First-principles data

r²SCAN+D3(BJ) predicts that KCuTe (space group P4/nmm) (remark: without LO-TO splitting) has a highest zone-center phonon of 155 cm-1.
PBE gives cubic Co-Ti compound CoTi2 (space group Fm-3m) (remark: without LO-TO splitting) a highest zone-center phonon of 265 cm-1.
PBEsol gives trigonal InAl2P2As (space group P3m1) (remark: without LO-TO splitting) a highest zone-center phonon of 434 cm-1.
PBE predicts that cubic perovskite cesium calcium fluoride (space group Pm-3m) (remark: without LO-TO splitting) has a highest zone-center phonon of 328 cm-1.